DFT results

With TASK, we obtain for Si on Hf's site near the interface of amorphous HfO2 on amorphous InGaZnO4 (2.5 Å into the amorphous HfO2 from interface 2, at a site bonded to 6 O) (remark: one site in one model; the glass itself may hold the carrier; includes a wider rearrangement of the stack; the same calculation in HSE06 missed its lab check) a defect level (+2/0) above EV of a-InGaZnO4 of 0.41 eV.

Calculations on S substituting for Co at the coincidence interface of Si-terminated CoSi2(111) with bcc Ta(110) (one solute atom per 1.22 nm², matched at 5:8 surface cells, rotated by 24.7°, Ta strained by 0.5% and -1.5%) with DFT-PBEsol (remark: the same calculation in r2SCAN missed its lab check; an idealized interface, with no sites tried inside the Ta; the conductor would break within itself first) yield a Rice-Wang strengthening energy per solute atom (positive = strengthening, negative = embrittling), solute remaining on the Ta surface of -3.26 eV.

With ωB97M-V//ωB97X-D3(BJ), we obtain for loss of O⁻ from gaseous SeOF3⁻ to give SeF3 (remark: not checked against measurements) a ΔE_diss(0 K) of 6.25 eV.

Calculations on NH3* + Cl* → NH2* + HCl* on Si-terminated RhSi(011) (MnP-type, b < a < c) with optB88-vdW//rev-vdW-DF2 (remark: the same calculation in rev-vdW-DF2 missed its lab check; a lower minimum lies just before the saddle) yield an activation energy relative to the separately adsorbed reactants of 1.26 eV.

Calculations on intact adsorbed benzene on clean Ru(0001) (0.99 nm⁻² coverage) with r2SCAN on r2SCAN+rVV10 geometries yield a work function after adsorption of 4.04 eV.

Calculations on the band of the scissor of SiH2 bonded to two Si (2 modes per cell) at the reacting site before the step H* + H* → H2(g) (with one atom from each of two neighbouring top atoms that aren't dimerised (SiH-H and SiH-H); each site atom also has an outer H) on Si(001)-(2×1):H surface (2.4 nm² surface cell) with rev-vdW-DF2 (remark: not checked against measurements) yield a per-cell infrared absorption intensity for light polarized normal to the surface of 24 km/mol.

With RPBE, we obtain for an ordered alloy with Ga on 1 of 8 In sites in InP in F-43m (neutral In7GaP8 cell of symmetry F-43m) a lattice constant a_avg expressed for the parent unit cell of 5.961 Å.

With HSE06 on r2SCAN geometries, we obtain for an O atom (bonded to 4 In; 2.68 Å from the defect) at an O vacancy (charge +2; the missing O was bonded to 4 In; nearest metals In at 2.3 Å, In at 2.4 Å, In at 2.4 Å, In at 2.8 Å and In at 3.4 Å) in amorphous phase of In-Ga-Zn-O with 10:1:1 cation stoichiometry (remark: such values missed their lab check; a learned potential made the glass; the sign means little, as η is near 1) a C_Q (e²qQ/h) of ¹⁷O of 2.21 MHz.

Calculations on Rh-on-Rh(111) thermal ALD (Rh(EtCp)(chd) → O3 → H2) (doses: 10 Pa for 2 s then 100 Pa for 10 s then 100 Pa for 10 s, with 5 s purges, chd: 1,3-cyclohexadiene) with a mean-field microkinetic model on r2SCAN+rVV10//rev-vdW-DF2 (worse than guessing on published processes) (remark: this model missed its lab check; the model has no sink for the precursor's carbon, so any that stays limits growth; no sign that the precursor is stable; the slab's lower magnetic state isn't used) yield an ALD process window, max. temperature (50–400 °C scanned) of 400 °C.

With r2SCAN+rVV10, we obtain for the etch step (*N)SiF3 + HCl(g) → *NH + SiClF3(g) (HCl breaking the last Si-N back bond; once the site has reacted with 2 HF) on NH2/NH-terminated a-Si3N4 (4.3 NH2 nm⁻², 4.3 NH nm⁻²) (Si site, reactant r(Si-F) = 1.58, 1.58, 1.58 Å and r(Si-N) = 1.67 Å, rupture of the 1.67 Å bond, A_cell = 1.16 nm²) (remark: this method missed its lab check on barriers; its edge-sharing tetrahedra may be unusually reactive; one patch of a glass that a learned potential made; one site of one small amorphous model; the surface is metastable, as it has a lower form) an activation energy from the adsorbed state of 0.62 eV, a ΔETS vs. isolated reactants of 0.33 eV, an Ea,rev (from adsorbed products) of 0.28 eV and an overall activation barrier including desorption (largest uphill energy difference from any state to a later one) of 0.71 eV.

Calculations on the Sn solute–vacancy exchange jump into a neighboring Ag site of cubic metallic silver in No. 225 (hop length 2.9 Å, hop vector (0, 0.5, 0.5) in units of the lattice vectors a, b, c) with RPBE (remark: not checked against measurements) yield an energy barrier Eb of 0.40 eV.

Calculations on an ordered monolayer of the phosphonic acid C8H19O3P (R-PO(OH)2 → RPO3H* + ½ H2, R = octyl) on clean Cu(100) (coverage 5.26 molecules nm⁻², 2 per surface cell) with rev-vdW-DF2 (remark: this kind of calculation missed its lab check; such changes were mostly too negative; a proton has passed between the heads, so the equation gives their average form) yield a change in work function after coating (Δφ) of -0.89 eV.

With HSE06-D3(BJ)//r2SCAN+rVV10 with a ωB97M-V cluster correction, we obtain for the reaction SiH3* + H* → SiH2* + H2(g) (elimination from an adsorbed fragment; the group's H leaves with the other site's H) at two neighbouring atoms of a step's edge (Si-SiH3 and Si-H) on otherwise H-covered 4H-SiC(000-1) with bilayer steps (2.62 nm² cell) (remark: not checked against measurements) an energy barrier of 3.31 eV and an Ea,rev (from adsorbed products) of 1.74 eV.

Calculations on an inhibitor layer of (diethylamino)trimethylsilane (bound by SiMe3(NEt2) → SiC7H18N* + ½ H2) on TiN(100) (clean surface) (surface cell area 1.78 nm²) with r2SCAN+rVV10 (remark: this method missed its lab check on layers' densities and losses; this layer may not form) yield a saturated surface coverage, with filling stopped when sites run out or the energy gain per further molecule is more than 0.5 eV below that of the first of 1.7 molecules per nm².

With DFT-r2SCAN, we obtain for hexagonal Hf5GaSn3 in No. 193 (geometry optimized at the r²SCAN level) a G/A (ballistic) across (0001) of 0.485 ×10¹⁵ S/m², a G/A (ballistic) across (10-10) of 0.272 ×10¹⁵ S/m², a G/A (ballistic) across (11-20) of 0.276 ×10¹⁵ S/m² and a G/A (ballistic) across (10-11) of 0.434 ×10¹⁵ S/m².

Calculations on hydrolytic scission, facilitated by aqueous H3PO4, of the silicon–nitrogen bond in SiH(NH2)2-NHSiH3 (a cluster representing hydrogen-rich nitride or polysilazane) (1 M etchant, 3 more waters treated explicitly, associative channel) with PBE0-D3(BJ)/SMD//B3LYP-D4 (remark: this method missed its lab check; no saddle was found, so a constrained structure stands in for it) yield a Gibbs energy of the eighth transition state relative to the separated reactants (Si-N breaks, 25 °C) of -27.1 kJ/mol.

With r2SCAN-D4//ωB97X-D3(BJ), we obtain for the gas-phase dissociation TaCl(NMe2) → TaCl + NMe2 (remark: not checked against measurements; a ground state's spin is unsure) a 0 K bond dissociation energy of 4.44 eV.

With r2SCAN+rVV10, we obtain for the reaction B-N + H2O → B-OH + H-N of one molecule with one B-N bond in amorphous SiBCN with 8 at.% H (Si28B24N54C8H10 model) (minimum over the sampled bonds of this type) (remark: barely checked against measurements; the glass is a bond-switching model; this glass's gap and easiest reactions may be those of defects; probably about 0.2 eV too low, to judge by coupled cluster on molecules; the attacked bond doesn't fully break) a barrier height ΔE‡ relative to the infinitely separated molecule and glass of -0.30 eV.

With r2SCAN+rVV10, we obtain for zincblende GaN with 8.33% Dy cation substitution (no applied stress, one SQS realization with cell contents Ga44Dy4N48) (remark: not checked against measurements) an a-axis lattice constant of 4.552 Å.

With DFT (LDA), we obtain for Al-doped rutile TiO2 with 2 Al replacing Ti and 1 O vacancy per 16 formula units (lowest arrangement found, (100) film at -1% biaxial strain, space group Cm, the ideal rutile cell's axes, single domain at 0 K and fixed strain) (remark: the same calculation in r2SCAN+rVV10 missed its lab check; the rutile cell can't hold a distortion that may lower it; undoped rutile TiO2 comes out much too soft) a min. principal dielectric constant (static) of 54.4, a second-largest principal static dielectric constant of 88.3 and a static dielectric constant εs (largest principal component) of 218.

With DFT-r2SCAN, we obtain for an O vacancy near the interface of Hf0.5Zr0.5O2 on SiO2 on Si(001) (0.1 Å into the amorphous Hf0.5Zr0.5O2 from interface 2, the first interface of SiO2 with Hf0.5Zr0.5O2, total charge 0, reaction: the O vacancy + H2 → 2 H on its cations) (remark: one path at one site in one model; only H's modes are counted; not checked against measurements) a ΔE_ZPE‡ (forward, H) of -0.061 eV, a zero-point energy contribution to the forward reaction barrier for deuterium of -0.043 eV, a ZPE(transition state) − ZPE(final state) for hydrogen of -0.057 eV, a ZPVE correction to the reverse reaction barrier with D of -0.040 eV, a ZPE correction to the reaction energy (H) of -0.004 eV and a zero-point energy correction to the reaction energy, with deuterium of -0.003 eV.

Calculations on an In atom (bonded to 5 O at 2.08 to 2.31 Å) in amorphous In-Ga-Zn oxide (In:Ga:Zn = 3:1:2) (defect-free, quenched sample 6) with HSE06 on r2SCAN geometries (remark: such values missed their lab check, which had only other elements; a learned potential made the glass) yield a C_Q(¹¹⁵In) of 230 MHz.

Calculations on gaseous LuOF⁻ (doublet, anion of: fluorooxolutetium) with ωB97X-D3(BJ) yield a harmonic frequency 1 of 3 (lowest to highest) of 171 cm-1, a harmonic frequency 2 of 3 (lowest to highest) of 470 cm-1 and a harmonic frequency 3 of 3 (lowest to highest) of 770 cm-1.

With DFT-r2SCAN, we obtain for a regular Si atom (as a self-trapping site) near the interface of Si4O5N2 on Si(001) (0.6 Å into the amorphous Si4O5N2 from interface 1, at a site bonded to 1 N + 3 O, Fermi level at the VBM of Si) (remark: one site in one model; not checked against measurements) a formation energy for charge 0 with the neutral as-built site as zero of 0.00 eV.